Cd3Hg2Zn2S7 (space group R3m) by DFT-r2SCAN → formation energy -0.7 eV/atom